compound, space group, functional, VRH shear modulus G [GPa], Hill Young's modulus EH [GPa], elastic stiffness coefficient c11 [GPa], elastic stiffness coefficient c12 [GPa], elastic stiffness coefficient c13 [GPa], elastic stiffness coefficient c33 [GPa]
Co₈Sn, "I4/mmm, #139", MACE-MPA-0 (machine-learned potential), 84.04, 216.1, 286.4, 96.54, 125.3, 245.5